Calculated properties

Task: estimate the HSE06 result for SrPb3Ba2B2N6 in No. 107 (remark: doubtful: it includes the strain energy of another functional's geometry).
Answer: ΔE_mix vs. P4/mmm Sr2BaBN3 and P4/mmm Pb2BaBN3 -38.65 meV/atom